DFT results

Compound; Space group; Case; Functional; Remark; Result; lab value
Co2NiSi3P6; C2; -; r2SCAN; without LO-TO splitting; top zone-centre optical mode 525 1/cm; -
Nb3Ta2Mo4; P-3m1; -; MACE-MPA-0 (machine-learned potential); -; volume 17.0 Å3/atom; -
quartz-type GeO2; -; -; LDA; -; static dielectric constant ε_0 6.7; GeO2 (phase not stated): static permittivity 7.44 (in the basal plane, 298 K, infrared)
monoclinic Cu4Zr2Se3S3; Cm, no. 8; -; PBEsol; -; "length of lattice vector a 18.85 Å; lattice parameter b 3.755 Å; unit-cell edge length c 6.610 Å; theoretical density 5.515 g/cc; average nearest-neighbor distance 2.333 Å; angle between the a and c axes of the conventional cell 97.89 deg"; -
AgCoP; F-43m; on the lattice of RhCoP; PBEsol; -; "density of states N(E) averaged over approximately E_F ± 0.2 eV 0.823 states/eV per atom; mean magnitude of the group velocity on the Fermi surface 4.362 10⁵ m/s; max. atomic spin moment m_s 0.000 Bohr magnetons"; -
rhombohedral CdInAsS; R3m, no. 160; -; B3PW91; -; calculated band gap E_g 1.07 eV; -
tetragonal ScKTe2; P-42_1m, no. 113; -; MS-B86bl; -; volume 36.9 Å3/atom; -
Ga2AlPSb2; P3m1; -; PBEsol; -; "C33 123.2 GPa; C44 29.32 GPa; ν_H 0.266; Vickers hardness (empirical model) 4.922 GPa; longitudinal sound speed in the polycrystalline material 4.652 km/s; speed of sound (shear waves, polycrystal) 2.629 km/s"; -